{"formula": "free-standing Hf0.5Zr0.5O2 slab (parent phase: monoclinic P21/c, orientation: (100), cation layers: 6)", "case": "Hf and Zr ordered on alternate planes, 2 peroxide-forming O added to each side of the 27 Å² slab cell", "xc": "one-shot HSE06 on r2SCAN+rVV10 orbitals and geometries", "remark": "this method missed its lab check; the k-mesh can miss a band edge", "average bulk-referenced IP of the two surfaces [eV]": 9.95}
{"formula": "freestanding (100)-oriented tetragonal HfO2 (P42/nmc) thin film with a thickness of 8 cation layers", "case": "3.6 × 3.6 × 5.2 Å cell setting, bare surfaces, lateral lattice parameters relaxed, areas from the unrelaxed slab", "xc": "r2SCAN+rVV10", "remark": "not checked against measurements; the film left that phase as it relaxed, and what it became depends on the search; the k-mesh can miss a band edge", "mean ionization potential (IP) of the top and bottom surfaces [eV]": 6.86, "E_vac − E_CBM averaged over both faces [eV]": 2.17, "theoretical electronic band gap (counting any surface states) [eV]": 4.70}
{"formula": "free-standing (001) slab of polar orthorhombic (Pca21) ZrO2 with 6 cation layers", "case": "1×2 slab, polar c axis, 1 added F⁻ at the positive face and as many F on O sites at the negative face per 53 Å² cell", "xc": "r2SCAN+rVV10", "remark": "not checked against measurements; the k-mesh can miss a band edge", "ionization energy (IE) of the surface toward which the polarization points [eV]": 8.17, "IP on the negative side of the polarization [eV]": 7.71, "EA (positive polar face) [eV]": 4.13, "P− surface electron affinity [eV]": 3.68, "theoretical electronic band gap (counting any surface states) [eV]": 4.03}